Computed values

[r2SCAN + transition-state theory with r2SCAN vibrations] nickel disilicide (Fm-3m, No. 225), 0.2 at.% excess Ni (remark: this method missed its lab check on diffusion in compounds; which defect holds an off-stoichiometry is unsure; leaves out a mechanism that could be faster): E_a of the formula-unit net-transport diffusivity (not tracer) at 300 °C = 1.88 eV, log10 of the mass-transport (not tracer) diffusion coefficient of whole formula units in cm²/s at 100 °C = -30.8, log10 of the mass-transport (not tracer) diffusion coefficient of whole formula units in cm²/s at 300 °C = -21.9, log10 of the mass-transport (not tracer) diffusion coefficient of whole formula units in cm²/s at 400 °C = -19.4, pre-exponential factor of the net-transport (non-tracer) diffusion coefficient of whole formula units = 4e-06 cm²/s, activation volume describing the pressure dependence of the net-transport, non-tracer diffusivity of entire formula units = 0.94 atomic volumes
[scalar-relativistic r2SCAN] an isolated pair of neutral Cl and Au atoms, lowest electronic state found, spin-unrestricted: S² expectation value at an internuclear distance of 1.3 Å = 0.00, S² expectation value at an internuclear distance of 1.4 Å = 0.00, S² expectation value at an internuclear distance of 1.5 Å = 0.00, S² expectation value at an internuclear distance of 1.6 Å = 0.00, S² expectation value at an internuclear distance of 1.8 Å = 0.00, S² expectation value at an internuclear distance of 2 Å = 0.00
[HSE06 ΔSCF on r2SCAN geometries] amorphous InGaZnO4 (cooled at 270 K/ps), Ga atom (neighbours O at 1.82, 1.87 and 1.91 Å; H at 1.55 Å; nearest metal Ga at 3.12 Å; 1.55 Å from the defect) at an O vacancy holding one H (charge -1; as H on metal; the missing O was bonded to 1 In, 1 Ga and 2 Zn; nearest metals Ga at 1.9 Å, Zn at 2.4 Å, Zn at 2.5 Å, In at 2.9 Å and Ga at 3.4 Å) (remark: not checked against measurements; a learned potential made the glass; it may ionize in a larger cell; metals trap two of the electrons, and in HSE06 such forms are almost never as stable as charge +1; without the cell's charged background, about 0.2 eV higher per unit of positive charge): ΔE_B(Ga 2p) with respect to the pristine-film Ga average = -0.03 eV
[HSE06-D3(BJ)//r2SCAN+rVV10] SrF2(111), reaction Sr* + F* + CH3OH(g) → Sr(OCH3)* + HF(g) at a top Sr atom (originally bonded to 7 F), 1.29 nm² cell (remark: not checked against measurements): reaction energy for uptake of the ligand = 0.79 eV
[PBE0-D3(BJ)//ωB97X-D3(BJ)] gaseous SnF4(OH2), name: aquatetrafluorotin (remark: not checked against measurements): IE_v = 13.43 eV, electron affinity at the fixed neutral geometry = 0.89 eV, adiabatic electron affinity EA_ad (anion fragments into a weakly bound complex) = 2.30 eV, VDE of the anionic complex of weakly interacting fragments = 4.52 eV
[r2SCAN-D4//ωB97X-D3(BJ)] gas-phase protolytic ligand exchange between WF6 and HN(CH3)2 forming W(N(CH3)2)F5 and HF (remark: the same calculation in ωB97M-V missed its lab check on transition metals' reaction enthalpies): molar reaction enthalpy Δ_rH at T = 298 K = 22.3 kJ/mol
[r2SCAN-D4//ωB97X-D3(BJ)] dissociative electron attachment to gas-phase CHBrI yielding CHBr⁻ + I (remark: not checked against measurements): thermodynamic threshold energy at 0 K = 1.00 eV
[RPBE] Si dangling bond back-bonded to two Si atoms and one O atom near the interface of the HfO2/nitrided SiO2/Si(001) stack, 0.4 Å into the Si from interface 4, the lower (001) face of Si against SiO2, total charge 0, reaction: Si• + H2 → Si-H + H (remark: one path at one site in one model; the released atom ends up bonded, not free; more than one step, with one saddle converged; the same calculation in HSE06 missed its lab check): transition-state energy relative to the isolated neutral dangling bond and gas-phase H2 = 1.25 eV